First-principles data

We ran BLYP on a neutral La vacancy in PdLaGeP (space group P4/nmm) (32-atom cell, from the pure elements) (remark: doubtful: it includes the strain energy of another functional's geometry) and found that its ΔE_f is 4.0 eV.

When Cr replacing Sn in kesterite copper zinc tin selenide (space group I-4) (20% Cr) is calculated with PBEsol, the net spin magnetic moment per cell is 2 Bohr magnetons and the largest on-site spin moment is 2.344 Bohr magnetons.

When the (11-20) surface of Fe2Ni5 (space group R-3m) (4.9 Å film) is calculated with PBEsol, the mean nearest-neighbour (NN) spacing is 2.375 Å, the film thickness (nucleus to nucleus) is 3.652 Å and the smallest interatomic separation is 2.355 Å.

When Pb replacing In (8-fold site) in In3Zn8La3 (space group C2/m) (1 in 6) is calculated with BEEF-vdW, the D(E) averaged from about 0.4 eV below to about 0.4 eV above E_F is 0.548 states/eV per atom.

When the (110) surface of Co2Pt2Cu (space group Imm2) (8.5 Å film) is calculated with HISS, the calculated energy band gap is 0.0 eV.

When a sheet of Zr3S3Se2Te (space group Cm) (1 layer) is calculated with TASK (remark: doubtful), the CBM depth below vacuum is 4.7 eV.

When Mo20B11C (space group C222) is calculated with r2SCAN, the lattice parameter a is 8.291 Å, the cell length b is 10.88 Å and the lattice parameter c is 8.295 Å.

We ran vdW-DF3-opt1 on ZnCd4S3Se2 (space group Cm) and found that its calculated energy band gap is 0.6 eV.

We ran r2SCAN on CrSr2BaF8 (space group P-1) and found that its calculated energy band gap is 2.7 eV.

We ran r2SCAN+SOC on Bi8Pd3Pt (0001) (space group R-3) (3.9 Å film) (remark: doubtful) and found that its work function is 3.8 eV.

We ran MVS on the (100) surface of TaIrNiZn (space group I-4m2) (5.8 Å film) and found that its D(E) averaged from about 0.2 eV below to about 0.2 eV above E_F is 0.739 states/eV per atom.

When Ga replacing Pd in orthorhombic palladium monosilicide (1 in 16) is calculated with HSE06, the D(E) averaged from about 0.4 eV below to about 0.4 eV above E_F is 0.253 states/eV per atom.